DFT results

Calculations on Mn2Co3PtNi2 (space group No. 65) with DFT-r2SCAN yield a compression modulus of 167 GPa.
Calculations on Be2Zn4TeSe5 (space group No. 8) with DFT-HSE06 yield a compression modulus of 63 GPa.
With DFT (LDA), we obtain for Fe3As (space group No. 221) (remark: doubtful) a compression modulus of 259 GPa.
Calculations on MoWGe2Si2 (space group Amm2) with PET-OMAD-S (machine-learned potential) yield a compression modulus of 194 GPa.
With MACE-MPA-0 (machine-learned potential), we obtain for Ti3Mn5 (space group No. 229) a compression modulus of 167 GPa.
With SevenNet-l3i5 (machine-learned potential), we obtain for V4Al3 (space group No. 139) a compression modulus of 123 GPa.
With DFT-HSE06, we obtain for Ti3Pt (space group Pm-3n) a compression modulus of 176 GPa.
Calculations on LaPd2GeSb (space group No. 129) with PET-OMat-S (machine-learned potential) yield a compression modulus of 97 GPa.
With MACE-MPA-0 (machine-learned potential), we obtain for CuNi5Ag6Al4 (space group No. 42) a compression modulus of 120 GPa.
With DFT-r2SCAN, we obtain for MgCdHg2S4 (space group No. 121) a compression modulus of 59 GPa.
With PET-OMAD-S+D3(BJ) (machine-learned potential), we obtain for BaAgBiS3 (space group No. 11) a compression modulus of 51 GPa.
With DFT-PBEsol, we obtain for Ca3Zn2Ge4 (space group No. 12) a compression modulus of 59 GPa.
With SevenNet-l3i5 (machine-learned potential), we obtain for Pd4CoNi3Ge4 (space group No. 121) a compression modulus of 168 GPa.
With PET-OMAD-S (machine-learned potential), we obtain for CaPdCuGa (space group R3m) a compression modulus of 53 GPa.
With PET-OMAD-S (machine-learned potential), we obtain for TaV5C6 (space group No. 12) a compression modulus of 289 GPa.
Calculations on CaRhSb2 (space group No. 129) with DFT-PBEsol yield a compression modulus of 58 GPa.
With DFT-PBEsol, we obtain for CdZn2STe2 (space group I-4m2) a compression modulus of 53 GPa.
With MACE-MPA-0 (machine-learned potential), we obtain for CrFe4Al6 (space group No. 71) a compression modulus of 109 GPa.
With MACE-MPA-0 (machine-learned potential), we obtain for CsCO3 (space group No. 167) (remark: doubtful: it relaxed to a cell whose proportions differ from the given one's by over 8%) a compression modulus of 20 GPa.
With PET-MAD-S 1.6 (machine-learned potential), we obtain for MgHgTe2 (space group No. 156) a compression modulus of 37 GPa.
Calculations on LuScCF2 (space group No. 12) with DFT-HSE06 yield a compression modulus of 77 GPa.
Calculations on CaAu4P2 (space group No. 136) with PET-MAD-S 1.6 (machine-learned potential) yield a compression modulus of 92 GPa.
With PET-MAD-S 1.6+D3(BJ) (machine-learned potential), we obtain for YCuSTe (space group No. 14) a compression modulus of 71 GPa.
With DFT-r2SCAN, we obtain for La2Al2PbGe3 (space group No. 156) a compression modulus of 61 GPa.
With DFT-PBEsol, we obtain for GaGe2Bi (space group No. 122) a compression modulus of 51 GPa.
Calculations on Pt2ZnSi2 (space group No. 12) with DFT-HSE06 yield a compression modulus of 161 GPa.
With PET-OMat-S (machine-learned potential), we obtain for Pd2Cu4Ag (space group No. 8) a compression modulus of 139 GPa.
With PET-OMat-S (machine-learned potential), we obtain for Nb3CoC4 (space group Pm-3m) a compression modulus of 283 GPa.
Calculations on Au2Sn3 (space group R-3c) with PET-OMat-S (machine-learned potential) yield a compression modulus of 59 GPa.
With SevenNet-0 (machine-learned potential), we obtain for Mg5Pd6Sn (space group No. 10) (remark: doubtful) a compression modulus of 98 GPa.
Calculations on FeRh2Al8 (space group Immm) with MACE-MPA-0 (machine-learned potential) (remark: not the ground state) yield a compression modulus of 133 GPa.
Calculations on MgZn2HgSTe3 (space group No. 6) with SOGGA yield a compression modulus of 48 GPa.